Task: estimate the LC-ωPBE-D3(BJ)/SMD//B3LYP-D4 result for the aqueous cleavage of the Si-C bond of Si(OH)3-CH2Si(OH)3 (a cluster model of SiC or SiCO) by HF2⁻ (3 further explicit waters, etchant at 1 mol/L, associative path) (remark: this method missed its lab check; the change with temperature is unreliable).
Answer: common logarithm of the transition-state theory (TST) rate per bond per second in 1 molar etchant at 80 °C -12.3

Q: What does ωB97M-V/C-PCM//B3LYP-D4 give for the H3PO4-facilitated reaction of water with GeH3-H that breaks the Ge–H bond in aqueous solution (extra explicit H2O: 3, etchant: 1 mol/L, pathway: direct, no adduct) (remark: this method missed its lab check; the change with temperature is unreliable; ωB97M-V's barriers for Ge and SiGe are far above those from measured etch rates)?
A: The common logarithm of the transition-state theory (TST) rate per bond per second in 1 molar etchant at 80 °C is -15.8 and the common logarithm of the transition-state theory (TST) rate per bond per second in 1 molar etchant at 160 °C is -11.8.

Q: What does r²SCAN-D4/SMD//B3LYP-D4 give for cleavage of the Si–C bond in Si(OH)3-CH3, a molecular model of low-k organosilicate glass, by the OH⁻ ion in water (no explicit water beyond the model, etchant concentration 1 mol·L⁻¹, associative mechanism) (remark: this method missed its lab check; the change with temperature is unreliable; B3LYP-D4 and ωB97M-V disagree, so the saddle may be misplaced; with so few waters the barrier may be far off)?
A: The common logarithm of the transition-state theory (TST) rate per bond per second in 1 molar etchant at 80 °C is -3.8.

Task: estimate the ωB97M-V/C-PCM//B3LYP-D4 result for the wet-etch step in which aqueous HF2⁻ breaks the Ge-H bond of SiGe (modeled as the cluster Ge(GeH3)(SiH3)2-H) (extra explicit H2O: 3, etchant: 1 mol/L, pathway: direct, no adduct) (remark: this method missed its lab check; the change with temperature is unreliable; ωB97M-V's barriers for Ge and SiGe are far above those from measured etch rates).
Answer: common logarithm of the transition-state theory (TST) rate per bond per second in 1 molar etchant at 80 °C -9.6

Task: estimate the DLPNO-CCSD(T)/CBS//B3LYP-D4 plus ωB97M-V/SMD solvation result for the aqueous hydrolysis of the silicon model compound SiF3-SiH2OH at the Si-Si bond (+3 explicit H2O, pure H2O, associative) (remark: this method missed its lab check; the change with temperature is unreliable).
Answer: log₁₀(k_TST/s⁻¹) per bond (pure H₂O, 80 °C) -3.2 and log₁₀(k_TST/s⁻¹) per bond (pure H₂O, 160 °C) -1.7

Task: estimate the PBE0-D3(BJ)/SMD//B3LYP-D4 result for the H2PO4⁻ pathway for Si–O cleavage of the SiO_xN_y model cluster Si(NH2)(OH)2-OSiH3 in water (3 added explicit waters, c(etchant) = 1 mol/L, along the associative path) (remark: this method missed its lab check; the change with temperature is unreliable; probably overstates the barrier, as another protonated group would leave first).
Answer: common logarithm of the transition-state theory (TST) rate per bond per second in 1 molar etchant at 80 °C 2.0 and common logarithm of the transition-state theory (TST) rate per bond per second in 1 molar etchant at 160 °C 3.9

Task: estimate the r²SCAN-D4/SMD//B3LYP-D4 result for the aqueous Si(OH)F2-OSiH3 + HF reaction (Si–O cleavage, SiO2 cluster model) (2 added explicit waters, c(etchant) = 1 mol/L, along the associative path) (remark: this method missed its lab check; the change with temperature is unreliable).
Answer: common logarithm of the transition-state theory (TST) rate per bond per second in 1 molar etchant at 80 °C 7.1

Q: What does r²SCAN-D4/SMD//B3LYP-D4 give for Si-N bond breaking by acid hydrolysis (H3O⁺, aqueous) in the SiF3-NHBH2 cluster model of SiBN (3 added explicit waters, c(etchant) = 1 mol/L, along the associative path) (remark: this method missed its lab check; the change with temperature is unreliable; probably too high, as the hydronium must stay beside the bond; ωB97M-V's Si-N barriers are far below those from measured etch rates)?
A: The common logarithm of the transition-state theory (TST) rate per bond per second in 1 molar etchant at 80 °C is -1.8 and the common logarithm of the transition-state theory (TST) rate per bond per second in 1 molar etchant at 160 °C is -0.8.

Q: What does PBE0-D3(BJ)/SMD//B3LYP-D4 give for the Ga(OH)2(H2O)-SbH2 + H2O2 reaction in water (Ga–Sb bond oxidation, cluster model of GaSb) (3 additional explicit water molecules, 1 M etchant, stepwise oxidation) (remark: this method missed its lab check; B3LYP-D4 and ωB97M-V disagree, so the saddle may be misplaced; the metal has fewer neighbors than in many solids, so may react far more easily than its film; the metal may hold too few waters; ωB97M-V's barriers on metals are below measured ones)?
A: The common logarithm of the transition-state theory (TST) rate per bond per second in 1 molar etchant at 25 °C is -3.4.

Task: estimate the r²SCAN-D4/SMD//B3LYP-D4 result for the Si-Si bond oxidation of SiH3-SiH3 (silicon cluster model) by H2SO5 in aqueous solution (3 extra explicit H2O, preassociated etchant at 1 mol/L, concerted oxidation) (remark: this method missed its lab check; another saddle is lower in this method).
Answer: log10 of the pseudo-first-order Eyring rate constant per bond in s⁻¹ at 25 °C and 1 mol/L preassociated etchant -3.0

Q: What does r²SCAN-D4/SMD//B3LYP-D4 give for OH⁻-mediated Si–O bond scission in the SiO2 model cluster Si(OSiH3)2F-OSiH3 in water (3 added explicit waters, c(etchant) = 1 mol/L, along the associative path) (remark: this method missed its lab check; the change with temperature is unreliable)?
A: The common logarithm of the transition-state theory (TST) rate per bond per second in 1 molar etchant at 80 °C is 5.9.

Task: estimate the PBE0-D3(BJ)/SMD//B3LYP-D4 result for the aqueous cleavage of the Si-H bond of Si(OH)-H on an edge of a ten-atom cage cut from silicon and capped with H, as on a (100) face (a cluster model of silicon) by OH⁻ with N(CH3)4⁺ (1 M pre-complexed etchant, +3 explicit H2O, associative route) (remark: this method missed its lab check; the change with temperature is unreliable).
Answer: log10 of the pseudo-first-order Eyring rate constant per bond in s⁻¹ at 80 °C and 1 mol/L preassociated etchant 4.6

Task: estimate the DLPNO-CCSD(T)/CBS//B3LYP-D4 plus ωB97M-V/SMD solvation result for the aqueous cleavage of the Si-H bond of SiH2(CH3)-H (a cluster model of hydrogen-rich SiC or SiCO) by water (in neat water with 3 additional explicit waters, direct route without adduct formation) (remark: this method missed its lab check; the change with temperature is unreliable).
Answer: log₁₀(k_TST/s⁻¹) per bond (pure H₂O, 80 °C) -11.1 and log₁₀(k_TST/s⁻¹) per bond (pure H₂O, 160 °C) -8.1

Task: estimate the PBE0-D3(BJ)/SMD//B3LYP-D4 result for the aqueous oxidation of the SiF2-Si back bond at an edge site of an H-capped Si10 cluster modelling silicon (100), by H2O2 with HF (3 additional explicit water molecules, 1 M preassociated etchant, stepwise oxidation) (remark: this method missed its lab check; the change with temperature is unreliable).
Answer: log10 of the pseudo-first-order Eyring rate constant per bond in s⁻¹ at 80 °C and 1 mol/L preassociated etchant 4.1

Q: What does PBE0-D3(BJ)/SMD//B3LYP-D4 give for aqueous Si-N scission of Si(NH2)(OH)2-NHSiH3 (SiN cluster model) by 2 HF (1 M pre-complexed etchant, +3 explicit H2O, associative route) (remark: this method missed its lab check; the change with temperature is unreliable; probably overstates the barrier, as another protonated group would leave first; ωB97M-V's Si-N barriers are far below those from measured etch rates)?
A: The log10 of the pseudo-first-order Eyring rate constant per bond in s⁻¹ at 80 °C and 1 mol/L preassociated etchant is 8.6.

Task: estimate the LC-ωPBE-D3(BJ)/SMD//B3LYP-D4 result for the H3PO4-aided Si-O hydrolysis step in aqueous etching of Al silicate (cluster model SiF3-OAl(OH)2(H2O)) (3 added explicit waters, c(etchant) = 1 mol/L, along the associative path) (remark: this method missed its lab check; the change with temperature is unreliable; the metal has fewer neighbors than in many solids, so may react far more easily than its film; the metal may hold too few waters; forms with a further bridge, which can be much lower, were left out).
Answer: common logarithm of the transition-state theory (TST) rate per bond per second in 1 molar etchant at 80 °C 5.5 and common logarithm of the transition-state theory (TST) rate per bond per second in 1 molar etchant at 160 °C 6.5